Calculated properties

HfO2 (space group Pca21), Bi on Hf's site
functional: r2SCAN with HSE06 band edges
remark: further charges may be stable
ZPL energy for electron capture by the +1 charge state: 3.97 eV
lattice relaxation energy for electron capture by the +1 charge state: 1.02 eV
average phonon energy ⟨ħω⟩ for electron trapping at a defect of charge +1: 75 meV
HR factor S, lower limit (e⁻ capture, charge state +1): 13.6
classical nonradiative multiphonon (NMP) barrier for electron capture in charge state +1: 2.13 eV
luminescence band maximum for radiative capture of an electron by the defect with charge +1: 2.95 eV

zinc-blende GaAs (space group F-43m), interstitial As
functional: HSE
ZPL energy for electron capture by the +1 charge state: 0.87 eV
lattice relaxation energy for electron capture by the +1 charge state: 1.37 eV
average phonon energy ⟨ħω⟩ for electron trapping at a defect of charge +1: 11 meV
HR factor S, lower limit (e⁻ capture, charge state +1): 125.2
classical nonradiative multiphonon (NMP) barrier for electron capture in charge state +1: 0.05 eV

Ca(OH)Cl (space group P63mc), H vacancy
functional: r2SCAN with HSE06 band edges
ZPL energy for electron capture by the 0 charge state: 4.10 eV